Computed values

(110)-oriented Cs$_{2}$HgSnSe$_{4}$ surface in I$\bar{4}$2m by DFT (r2SCAN) → surface energy 0.2 J/m2
(213)-oriented HfPdAl surface in Amm2 by DFT (r2SCAN) → surface energy 1.9 J/m2
half-Heusler ScNiSb in F-43m, (100) surface, no spin by DFT (r2SCAN) → surface energy 1.6 J/m2
ε-FeSi in P213, (111) surface by DFT (r2SCAN) → surface energy 2.2 J/m2
(116)-oriented Mn$_{3}$Al$_{5}$ surface in I4/mmm by DFT (r2SCAN) → surface energy 1.5 J/m2
(10$\bar{1}$0)-oriented TmPt$_{2}$B surface in P6$_{2}$22 by DFT (r2SCAN) → surface energy 1.9 J/m2
(010)-oriented PbGa$_{2}$O$_{4}$ surface in Ama2 by DFT (r2SCAN) → surface energy 0.9 J/m2
MoPd8 in I4/mmm, (100) surface by DFT (r2SCAN) → surface energy 1.9 J/m2
KLi2As in Pmmn, (001) surface by DFT (r2SCAN) → surface energy 0.4 J/m2
(110)-oriented Ag$_{2}$ZnGeTe$_{4}$ surface in I$\bar{4}$ by DFT (r2SCAN) → surface energy 0.4 J/m2
SrAg3Sb2 in C2/m, (001) surface by DFT (r2SCAN) → surface energy 0.5 J/m2
Mg2MnGa3 in Cmcm, (110) surface by DFT (r2SCAN) → surface energy 0.8 J/m2
calcium orthovanadate (Ca$_{3}$V$_{2}$O$_{8}$) in C2/m, (310) facet by DFT (r2SCAN) → surface energy 0.7 J/m2
cesium peroxide (Cs$_{2}$O$_{2}$) in Immm, (013) facet by DFT (r2SCAN) → surface energy 0.2 J/m2
Zr3Se4 in Cmmm, (201) surface by DFT (r2SCAN) → surface energy 0.5 J/m2
(01$\bar{1}$2)-oriented LuSc(BO$_{3}$)$_{2}$ surface in R$\bar{3}$ by DFT (r2SCAN) → surface energy 1.1 J/m2
Ag2Au3 in P4/m, (121) surface by DFT (PBEsol) → surface energy 1.0 J/m2
BeGeP2 in I-42d, (001) surface by DFT (r2SCAN) → surface energy 1.2 J/m2
(001)-oriented YPtCu surface in Pnma by DFT (r2SCAN) → surface energy 1.5 J/m2
(213)-oriented MoZnAl$_{2}$ surface in I4/mmm by DFT (r2SCAN) → surface energy 2.1 J/m2
SrIr2GaSi in P4/nmm, (112) surface by DFT (r2SCAN) → surface energy 1.3 J/m2
(10$\bar{1}$1)-oriented Hf$_{5}$AgSn$_{3}$ surface in P6$_{3}$/mcm by DFT (PBEsol) (remark: perhaps lowered by a distortion) → surface energy 1.6 J/m2
Fe2Co3Ga in P-3m1, (11-20) surface by DFT (r2SCAN) → surface energy 2.4 J/m2
Pt3In4 in R-3m, (10-11) surface by DFT (r2SCAN) → surface energy 0.8 J/m2